Simulation summary

According to HSE06, a neutral Sb vacancy in GaAl3As2Sb2 [P-4m2] (32-atom cell) (remark: doubtful: a missing or small moment may come from starting with too little spin, or none) has a calculated gap between filled and empty levels of 0.000 eV, a net spin moment of the cell of 0.000 μB and a largest spin moment on one atom of 0.000 μB.